* interstitial O atom in the vicinity of the a-HfO2/a-In3GaZn2O8 interface, layer: amorphous HfO2, distance from interface 1: 5.9 Å, bonded atoms: 2 Hf + 1 O (charge +2), 3 Hf (charge -2): HSE06 (remark: one site in one model; one charge is only metastable; this method missed its lab check; includes rebonding) vertical CTL (+1 → 0) referenced to the VBM of a-In3GaZn2O8 2.60 eV, Franck-Condon shift in the final state of the +1 → 0 charge transition 4.08 eV, configuration coordinate displacement ΔQ for the +1/0 transition 11.6 amu^½ Å
* interstitial H atom in the vicinity of the a-Al2O3/a-In3GaZn2O8 interface, distance to interface 1 = 0.5 Å, in a-In3GaZn2O8, CN(O) = 1 at q = +1, CN(In) = 1 and CN(Zn) = 1 at q = -1: HSE06 (remark: one site in one model; a metastable level; the glass itself may hold the carrier; this method missed its lab check; includes rebonding) vertical CTL (-1 → 0) referenced to the VBM of a-In3GaZn2O8 0.24 eV, Franck-Condon shift in the final state of the -1 → 0 charge transition 1.20 eV, configuration coordinate displacement ΔQ for the 0/-1 transition 7.4 amu^½ Å